DFT results

A (100) slab of CrIn4 in Im-3m was studied in r2SCAN, where its surface energy equals 0.9 J/m².